Simulation summary

* amorphous Sb23As12Se65: HSE06 (remark: a learned potential made the glass; the network and its density may be an artifact of the potential) computed band gap Eg excluding band-tail states 2.049 eV
* tetragonal Ba3Sn2 in P43212, tetragonal: HSE06 with spin–orbit coupling σa/τ (undoped, 300 K) 5.1e-06 ×10¹⁸ per Ω m s, c-axis electrical conductivity per relaxation time σ/τ of the undoped material at 300 K 4.3e-06 ×10¹⁸ per Ω m s, c-axis electrical conductivity per relaxation time σ/τ of the undoped material at 600 K 0.0096 ×10¹⁸ per Ω m s, c-axis electrical conductivity per relaxation time σ/τ of the undoped material at 900 K 0.13 ×10¹⁸ per Ω m s
* Sr2IrCuIn4 in Amm2: r2SCAN zz component of the Ir electric-field-gradient tensor in its principal axis system 13.4 ×10²¹ V/m², EFG asymmetry (Ir) 0.26, magnitude of the Ir quadrupole coupling constant 264 MHz, highest nuclear quadrupole resonance frequency of iridium 134 MHz
* monoclinic Sr3ZnIrO6 in C2/c, monoclinic: r2SCAN zz component of the Ir electric-field-gradient tensor in its principal axis system -22.1 ×10²¹ V/m², EFG asymmetry (Ir) 0.54
* orthorhombic CsCuZrSe3 in Cmcm, orthorhombic, p-type transport: r2SCAN with spin–orbit coupling (remark: The undoped crystal's own electrons and holes change the coefficient by 10 μV/K or more up to 10¹⁹ per cm³ at 600 K and up to 10¹⁹ at 900 K, and the second set's often at heavier doping and lower temperature too. Those values hang on the gap, and on giving electrons and holes the same relaxation time. r2SCAN usually makes a gap too narrow. HSE06 gives these bands a gap of 0.95 eV) Seebeck coefficient at 900 K and a carrier concentration of 1e+18 cm⁻³ 27 uV/K
* orthorhombic CaYCuSe2S in Cmcm, orthorhombic: r2SCAN with spin–orbit coupling undoped thermopower at 600 K with ∇T along b -198 uV/K
* kermesite (Sb2OS2), S-on-Sb antisite, 2i site at (0.01, 0.16, 0.13), under the growth conditions most favorable for the defect: r2SCAN+rVV10 with HSE06 band edges defect formation energy at the valence band maximum (q = +1) 1.01 eV
* ScMgTi in P4/nmm: r2SCAN with spin–orbit coupling m_orb(Ti) for M ∥ [110] -0.013 μ_B